Calculated properties

When (111) cleavage through a layer of substitutional In on Cu sites in Cu in Fm-3m (6.03 In per nm² or 1 per 3 primitive cells of the plane, neutral cell, cut between atomic planes 2.06 Å apart) is calculated with RPBE on rescaled r2SCAN geometries (remark: not checked against measurements), the change in the work of rigid separation from the pure host value, per indium atom is -0.74 eV, the rigid-block cohesive strength estimated at the separation of maximum traction in r2SCAN is 12.7 GPa and the relative shift of the maximum traction from the pure-crystal value, estimated at the opening of maximum traction in r2SCAN is -26.4 %.